model 2 of an amorphous SiO2 film on amorphous InGaZnO4, Si atom (bonded to 3 O at 1.63 to 1.64 Å and 1 N at 1.70 Å; bonded to the added N; 5.7 Å into the amorphous SiO2 from the interface) at an O vacancy with added NH (charge 0; 6.3 Å into the amorphous SiO2 from the interface) in a stack; HSE06 ΔSCF (remark: atoms' shifts narrowly missed their lab check; one small model of the interface; the frozen core made Si's shifts 12% too large in test molecules); core-level Si 2p binding-energy shift (relative to the same atom without the defect): -0.40 eV
InAs (F-43m) with a substitutional tin concentration of 1.1×10²¹ cm⁻³ (6.25% of the indium sublattice), periodic array of neutral dopants, at the undoped r2SCAN+rVV10 lattice, no spin-orbit coupling; TASK on r2SCAN geometries (remark: not checked against measurements; the mass is rough, as the band is strongly mixed); band velocity relative to the undoped band's (corrected for the array's band folding, at the Fermi surface): 0.96
pristine TiN(100), reaction [C2H3O2]* + MoF6 → F* + [C2H3O2]MoF5* at a full inhibitor layer of acetic acid (bound by AcOH → C2H3O2* + ½ H2; 5.6 per nm²), less one molecule per cell,, 1.78 nm² cell, gas at 10 Pa; transition-state theory on optB88-vdW//r2SCAN+rVV10 (remark: not checked against measurements; other bonds change too; the product can fall back, so it assumes a further step that takes 1 s; with estimated vibrations); log10 of the net rate per site in s⁻¹, ignoring competing reactions (250 °C): -16.9; log10 of the net rate per site in s⁻¹, ignoring competing reactions (400 °C): -13.1; log10 of the net rate per site in s⁻¹, ignoring competing reactions (550 °C): -10.7
gaseous Zr(OtBu)2, name: bis(tert-butoxo)zirconium; r2SCAN-D4//ωB97X-D3(BJ); electronic energy of the triplet relative to the singlet: -0.01 eV
the aqueous cleavage of the Ge-F bond of [GeF4-F]⁻ by water, 3 further explicit waters, in pure water, associative path; ωB97M-V/C-PCM//B3LYP-D4 (remark: this method missed its lab check); Gibbs energy of the reactant complex relative to the separated reactants (25 °C): 27.9 kJ/mol; Gibbs energy of the first transition state relative to the separated reactants (Ge-O forms, 25 °C): 31.7 kJ/mol; Gibbs energy of the first intermediate relative to the separated reactants (adduct, 25 °C): -22.7 kJ/mol; Gibbs energy of the second intermediate relative to the separated reactants (adduct, 25 °C): 1.7 kJ/mol; Gibbs energy of the third transition state relative to the separated reactants (Ge-F breaks and H transfer, 25 °C): 35.2 kJ/mol; Gibbs energy of the product complex relative to the separated reactants (25 °C): 0.8 kJ/mol
CH2C(O)CHC(CH2)O(ads) → CH2C(O)CHCO(ads) + CH2(ads) on Ni(111); rev-vdW-DF2 (remark: this method missed its lab check); activation barrier from the adsorbed reactant: 0.98 eV
wz-CoO(0001) with 5.7 bridging OH nm⁻², as a model of the native oxide on cobalt, tetrakis(dimethylamido)hafnium adsorbed on a full inhibitor layer of acetic acid (bound by AcOH + OH* → C2H3O2* + H2O; 5.7 per nm²), 1.40 nm² cell; r2SCAN+rVV10 (remark: not checked against measurements); molecular adsorption energy (negative if bound): -0.58 eV
clean Cu(111), reaction Ru(EtCp)2 → C14H17Ru* + H* (by C-H scission; Ru(EtCp)2 = bis(ethylcyclopentadienyl)ruthenium) at a full inhibitor layer of methanesulfonic acid (bound by MeSO3H → CH3SO3* + ½ H2; 5.4 per nm²), less one molecule per cell,, 1.48 nm² cell, gas at 10 Pa; transition-state theory on r2SCAN+rVV10 (remark: not checked against measurements; the inhibitors move aside, over an unknown barrier; the reference layer relaxed to a lower form; with estimated vibrations); Arrhenius activation energy of the reaction from the adsorbed state (250 °C): 1.57 eV; log10 of the prefactor of the reaction from the adsorbed state in s⁻¹ (250 °C): 13.9; log10 of the rate constant of the reaction from the adsorbed state in s⁻¹ (250 °C): -1.2; log10 of the reverse rate constant in s⁻¹ (250 °C): 6.9; log10 of the reaction probability per collision (250 °C): -12.5